crystal	space group	method	energy above hull [meV/atom]	cohesive energy [eV/atom]	density [g/cm³]	measured
K2PdAs2	Cmcm	r²SCAN+rVV10	0.0	3.09	4.05	-
MgSiO3	Pbca	r2SCAN	0.0	6.05	3.21	density 3.18 g/cm³ (enstatite (orthorhombic), 293 K)